At the GGA-PBEsol level, tetragonal CoNiCu3 (space group I4mm) shows an average volume per atom of 10.9 Å^3/atom.
According to PET-OMat-S (machine-learned potential), Ni incorporated on the Al sublattice (Ni_Al) (5-fold site) in orthorhombic Ca2MgZn4Al3 (space group C222) (sublattice concentration 1/9) has an energy of substitution of 0.29 eV.
According to LDA, tetragonal Ta3Mo (100) (space group I4/mmm) (4.6 Å thick) (remark: doubtful: it includes the strain energy of another functional's geometry) has a surface energy of 3.02 J/m^2.
According to vdW-DF3-opt2, orthorhombic RuB (010) (space group Immm) (7.4 Å thick) has a workfunction of 5.66 eV.
At the HSE12 level, orthorhombic Sc2InN (001) (space group Cmcm) (9.0 Å thick) (remark: doubtful: it includes the strain energy of another functional's geometry) shows a surface energy of 1.05 J/m^2.
According to HISS, orthorhombic La2RhSn4 (010) (space group Amm2) (11.5 Å thick) (remark: doubtful: it includes the strain energy of another functional's geometry) has a surface energy of 1.19 J/m^2.
At the HSE level, rhombohedral Ti2VMo2 (0001) (space group R-3m) (18.0 Å thick) (remark: doubtful: it includes the strain energy of another functional's geometry) shows a surface energy of 2.52 J/m^2.
According to MS-PBEl, monoclinic RhSbO4 (010) (space group P21/c) (9.2 Å thick) has an ionization potential of 6.25 eV.
At the LDA level, Au incorporated on the Mg sublattice (Au_Mg) in orthorhombic MgLaNO (space group Pmc21) (sublattice concentration 1/8) (remark: doubtful) shows a net magnetic moment of the simulation cell (spin only) of 0.000 Bohr magnetons and a max. atomic spin moment ms of 0.000 Bohr magnetons.
According to r2SCAN+SOC, SrSnS2F (space group P4/nmm) has a DOS within ~0.4 eV of EF of 0.168 states/eV per atom.
At the PET-OMat-S+D3(BJ) (machine-learned potential) level, Cs3Na5Te8 (space group Cm) (remark: doubtful: the cell and its end members may not have kept one structure) shows a ΔH_mix relative to NaTe (Pbam) and CsTe (Pbam) of 63.74 meV atom⁻¹.
According to MACE-MPA-0+D3(BJ) (machine-learned potential), orthorhombic CdZn4Se4Te (space group Imm2) has a formation enthalpy of -0.59 eV per atom.